First-principles data

With r²SCAN+rVV10, we obtain for a free-standing (-111) film of 5 cation layers cut from monoclinic (P21/c) Hf0.5Zr0.5O2 (Hf and Zr in alternate planes, with 1 H2O taken up on each face per 44 Å² cell) (remark: not checked against measurements; sensitive to the arrangement of H) a magnitude of the vacuum-level offset between the two faces of 0.57 eV and an IE shift vs. bare film (from bulk E_v, avg. of both faces) of -0.48 eV.
With r²SCAN+rVV10 on rescaled rev-vdW-DF2 geometries, we obtain for inward diffusion of N at the Ir(111) surface (the most weakly bound atom of an adsorbed layer of 10.3 N atoms/nm² (6 per cell), with the others left on the surface, from its most stable site up to 2.15 Å deep to that 2.15 to 4.3 Å deep) (remark: not checked against measurements) an overall classical barrier height (ZPE excluded) of 2.25 eV.
Calculations on a parallel-plate capacitor of wurtzite-type Al0.67Sc0.33N(0001) with both Pt(111) plates grounded (8 cation planes thick, ordered alloy with zigzag chains of the rarer cation, fcc Pt strained to fit the film, abrupt single-domain model, with 1/3 H added for each outermost cation at its top interface, polarized away from the top interface, at the interface that the polarization points away from) with r²SCAN+rVV10 (remark: not checked against measurements) yield a 2D density of Al(film)···Pt(electrode) close contacts of 7.2 per nm², a shortest Al(film)–Pt(electrode) distance of 3.04 Å and a mean interfacial bond length between film Al and electrode Pt of 3.05 Å.
With r²SCAN, we obtain for Cu interstitial in a-Si2N2O (in the +1 charge state, mean over the most stable site of each cell) (remark: a learned potential made the glass; the guest binds to a flaw of the glass in some cells) a q_Bader(Cu) of 0.62 e and a total magnetic moment of 0 μ_B.
Calculations on a single Mo adatom on Cu(100) with Ni in a quarter of its top layer with transition-state theory on PBEsol with r²SCAN+rVV10's prefactor (remark: not checked against measurements; functionals disagree on its spin; the added element's arrangement is assumed) yield a per-path rate constant for hopping in the lowest-barrier direction at 25 °C of 9.2e-06 s⁻¹, a per-path rate constant for hopping in the lowest-barrier direction at 100 °C of 0.031 s⁻¹, a per-path rate constant for hopping in the lowest-barrier direction at 250 °C of 320 s⁻¹ and a per-path rate constant for hopping in the lowest-barrier direction at 400 °C of 53000 s⁻¹.
Calculations on phosphorus replacing oxygen (PO) in zincite (zinc oxide) (charge 0, spin 1/2, about C1 symmetry, nucleus: O with 4 Zn at 1.96 to 1.98 Å, 3.3 Å from the atom with the most spin) with r²SCAN on HSE06 geometries yield a ¹⁷O nuclear quadrupole coupling e²Qq/h of -0.74 MHz and a ∫(ρ↑ − ρ↓) dV over the atom's Voronoi cell of 0.031 electrons.
With PBE0-D3(BJ) on r²SCAN+rVV10 geometries, we obtain for the reaction B-O + NH3 → B-NH2 + H-O of one molecule with one B-O bond in borophosphosilicate glass with three B and two P to 14 Si (modelled as Si28B6P4O75) (at one 1.36 Å bond picked as typical, with the attacked B bonded to 3 O, and the leaving O to 1 B and 1 Si at an angle of 127° to the bond) (remark: not checked against measurements; the glass is a bond-switching model) a ΔE(free molecule + empty glass → pre-reaction complex) of -0.82 eV.
Calculations on the etch step (*O)(*Si)(*SiH)SiH + H(g) → (*Si)(*SiH)SiH2 + *O• (H• breaking the Si-O back bond, from the Si side; O inserted in one of its back bonds) on silicon (100) surface in the 2×1 reconstruction with one hydrogen atom at each end of every dimer (1.18 nm² slab model) with HSE06-D3(BJ)//r²SCAN+rVV10 (remark: not checked against measurements; other bonds change too) yield an energy change on forming the product from the separated reactants of -0.21 eV.
With optB88-vdW//rev-vdW-DF2, we obtain for acac adsorbed on Al/Ni-terminated NiAl(110) precovered with 12.8 Al per nm² (0.94 nm² cell, acac: acetylacetonate) (remark: the same calculation in rev-vdW-DF2 missed its lab check on clean surfaces; the surface itself rearranges) a reaction energy to form it from the gases CH4, H2O and H2 of 2.77 eV and a shift in adsorption energy vs. the clean surface (positive if weaker) of -0.93 eV.
Calculations on interstitial Si in zinc-blende SiGe [F-43m] (an ordered alloy, charge -1, spin 1/2, about C1 symmetry, nucleus: Si with 4 Ge at 2.38 to 2.40 Å, 5.17 Å from the atom with the most spin, the lower in isotropic coupling's size of 2 such) with r²SCAN on HSE06 geometries (remark: the state is in doubt; probably depends on the cell's size; the isotropic part lacks core polarization) yield an isotropic hyperfine interaction with the ²⁹Si nucleus of -43.2 MHz and an A_dip(²⁹Si) (A∥ = A_iso + 2A_dip) of -0.60 MHz.
With r²SCAN, we obtain for Cu interstitial in a-Pd80Si20 (seeded in the largest open-volume sites and relaxed, site-averaged) (remark: not checked against measurements; a learned potential made the glass) an E_sol vs. bulk Cu of 0.37 eV.
With HSE06 ΔSCF on r²SCAN+rVV10 geometries, we obtain for a Hf atom (in C2H8AlHfO3; bonded to 3 O, and to 2 O of the surface) of the adsorbed product of the step Hf-O-H* + AlMe3 → Hf-O-AlMe2* + CH4 (earlier: HfCl4 binds at O-H and loses Cl as HCl, then H2O replaces the grafted group's Cl with OH, releasing HCl (three times)) on α-cristobalite SiO2(101) surface with 4.9 single silanol groups per nm² (adsorption density 0.61 nm⁻²) (remark: its lab check passed, but had no case like this; its calibration, in a metal, may not carry over; the product may have lower forms; less sure for a transition metal in a compound) a binding energy E_b of the hafnium 4f7/2 level with respect to the vacuum level of the surface without adsorbates (calibrated to one measured line) of 22.94 eV.
Calculations on the gas-phase ion-pair formation e⁻ + GeH2Ph → GeHPh⁺ + H⁻ + e⁻ with r²SCAN-D4//ωB97X-D3(BJ) (remark: not checked against measurements) yield an E_th (thermochemical, 0 K) of 9.60 eV.
Calculations on migration of the oxygen interstitial in palladium [Fm-3m] with RPBE + harmonic transition-state theory on rescaled r²SCAN geometries and vibrations (remark: the same calculation in r2SCAN missed its lab check on diffusivities; run without spin, though r2SCAN would give the crystal moments) yield a log₁₀[D(100 °C)/(m² s⁻¹)] of -15.4, a log₁₀[D(400 °C)/(m² s⁻¹)] of -11.4, a log₁₀[D(800 °C)/(m² s⁻¹)] of -9.5, an activation energy for diffusion from the Arrhenius slope at 400 °C of 0.68 eV and a log10 D_0 (D_0 in m²/s, T = 400 °C) of -6.3.
With r²SCAN+rVV10, we obtain for polar orthorhombic (Pca21) HfO2 with In on 3.12% of the cation sites and Nb on 3.12% of the cation sites (stress-free, one quasi-random Hf30InNbO64 cell, uniform polarization reversal with oxygen crossing the cation planes, through Pbcm) a cell volume per cation at the saddle point of 32.29 Å³ and a calculated band gap E_g (at the transition state) of 3.8 eV.
Calculations on t-phase HfO2 (space group P42/nmc) with 6.25 cation% Gd and 6.25 cation% Ta (zero pressure, one Hf28Gd2Ta2O64 SQS) with r²SCAN+rVV10 (remark: this method missed its lab check; the tetragonal cell is distorted, and is tetragonal only on average; functionals disagree widely) yield a mean strain-clamped static permittivity, electronic plus ionic of 42.7, an ε_min^S (static, smallest principal value) of 20.2, an ε_2^S (static, ε_1^S ≤ ε_2^S ≤ ε_3^S, principal values) of 49.1 and a maximum principal value of the clamped static dielectric tensor (constant strain) of 59.0.
With ωB97X-D3(BJ), we obtain for gaseous GaMe2(NEt2) (name: (diethylamido)dimethylgallium) a gallium–carbon distance (centre to ligand) of 1.966 Å, an interatomic distance d(Ga-N) of 1.830 Å, an angle C-Ga-C of 127 degrees and a ∠C–Ga–N of 116 degrees.
Calculations on cyclo[C(CHCH)CHCHCHCHCH]* + * → cyclo[C(CHCH)CCHCHCHCH]* + H* over Ru(10-15) with r²SCAN+rVV10//rev-vdW-DF2 (remark: the same calculation in rev-vdW-DF2 missed its lab check) yield an energy barrier for the surface reaction from the adsorbed initial state of 0.72 eV.
Calculations on O-deficient site (V_O) with added N close to the a-Al2O3/a-InGa3Zn2O8 interface (1.1 Å from interface 1 on the amorphous InGa3Zn2O8 side) with HSE (remark: one site in one model; a metastable level; the glass itself may hold the carrier; includes a wider rearrangement of the stack; this method missed its lab check) yield a (+3/+2) charge transition level above the a-InGa3Zn2O8 VBM of 1.88 eV, a (+2/+1) charge transition level above the a-InGa3Zn2O8 VBM of 2.43 eV and a (+1/0) charge transition level above the a-InGa3Zn2O8 VBM of 2.42 eV.
Calculations on Ge on Ga's site next to interstitial H in wurtzite GaN [P63mc] (net spin 1 μB at charge +1 and 0 μB at charge 0, in a metastable form at charge 0) with r²SCAN + one-dimensional multiphonon theory with HSE06 coupling (remark: one charge is never the lowest (negative U); the pair isn't bound at some charges; near or past the s-wave limit, so it only shows fast capture; such values missed their lab check badly, and real capture can be far faster) yield a direct nonradiative multiphonon electron capture cross section at T = 300 K, initial charge state +1 of 3.3e-13 cm².
Calculations on O vacancy decorated with 2 H atoms near the amorphous HfO2/amorphous In2O3 interface (0.0 Å from interface 1 on the amorphous HfO2 side) with HISS (remark: one site in one model; a lower structure may be missing; the passivant doesn't stay bonded at the defect; a nearby site is lower; a lower state of another sort isn't counted; its depth differs with its charge; not checked against measurements) yield a passivation reaction energy referenced to H2 molecules, with the Fermi level at mid-gap of amorphous In2O3 (negative = exothermic) of -3.84 eV.
With scalar-relativistic MP2, we obtain for an isolated pair of neutral V and Bi atoms (lowest electronic state found, head-on collision, by centre-of-mass energy) (remark: not checked against measurements; lacks spin-orbit coupling, which matters here; less sure, as one determinant describes the pair poorly) an apsis of the collision at 30 eV of 1.461 Å.
Calculations on Ga on Cd's site in wurtzite CdSe [P63mc] (in the growth that favours it most, with chemical potentials relative to the elements of 0 eV for Ga and -0.1 eV for Cd) with r²SCAN+rVV10 with HSE06 band edges + a hydrogenic model with r²SCAN's band mass (remark: not checked against measurements) yield a defect formation energy of the 0 charge state for E_F at the valence band edge of 0.48 eV.
With B2GP-PLYP-D3(BJ)//ωB97X-D3(BJ), we obtain for the ionizing collision of an electron with a free IrO2I2 molecule producing IrOI2 + O⁺ + 2e (remark: not checked against measurements; spin-contaminated) an E_th (thermochemical, 0 K) of 17.04 eV.